Calculated properties

- bare amorphous Al2O3, F atom (bonded to Al of the surface; accepting an H bond from O) of reacted HF (split into F (on Al) and H (on O)), coverage 0.90 per nm²: PBEsol ΔSCF on r2SCAN+rVV10 geometries (remark: not checked against measurements; one small patch, and a learned potential made the glass; other products may be lower) F 1s XPS chemical shift referenced to the F atom bonded to H in the free HF molecule -3.03 eV
- clean m-HfO2(-111), F atom (bonded to C; one of 5 alike) of intact adsorbed hexafluoroacetylacetone (enol), coverage 0.76 per nm²: r2SCAN ΔSCF on r2SCAN+rVV10 geometries (remark: not checked against measurements; at best metastable, as a reacted form is lower) core-level shift (CLS) of F 1s with respect to F bound to C and 1.35 Å from its heavy neighbour in the free hexafluoroacetylacetone molecule -1.00 eV, initial-state part of the F 1s shift (relative to F bonded to C in gaseous Hhfac, 1.35 Å from its heavy neighbour) 0.04 eV, final-state (screening) part of the F 1s shift (relative to F bonded to C in gaseous Hhfac, 1.35 Å from its heavy neighbour) -1.04 eV
- a-SiO2 (4.1 Si-CH3/nm²), F atom (in C4F5; bonded to C; F-C 1.36 Å; one of 4 alike) of reacted hexafluorobutadiene (split into C5H3F5 (with CH3 from the slab, with no bond to the surface) and F (on Si)), coverage 0.69 per nm²: r2SCAN ΔSCF on r2SCAN+rVV10 geometries (remark: not checked against measurements; one small patch, and a learned potential made the glass; other products may be lower) F 1s BE relative to that of F bound to C in C4F6 vapor (1.31 Å from the adjacent heavy atom) -2.57 eV, initial-state part of the F 1s shift (relative to F bonded to C in gaseous C4F6, 1.31 Å from its heavy neighbour) -1.62 eV, final-state (screening) part of the F 1s shift (relative to F bonded to C in gaseous C4F6, 1.31 Å from its heavy neighbour) -0.95 eV
- pristine p(2×2)-reconstructed Si(100) with buckled dimers, F atom (bonded to C; one of 2 alike) of intact adsorbed CF2, coverage 0.85 per nm²: r2SCAN ΔSCF on r2SCAN+rVV10 geometries (remark: not checked against measurements) F 1s XPS chemical shift referenced to the F atom bonded to C in the free CF2 molecule -4.34 eV, F 1s BE shift, initial-state part (reference: F bonded to C in gas-phase CF2) -1.37 eV, final-state contribution to the F 1s core-level shift relative to F bonded to C in gas-phase CF2 -2.97 eV